Simulation summary

## Sc4Bi4Te3Se (I4mm)
r2SCAN+SOC results
remark: doubtful: it includes the strain energy of another functional's geometry
energy of mixing from ScBiTe and ScBiSe in the P4/nmm structure: 13.10 meV/atom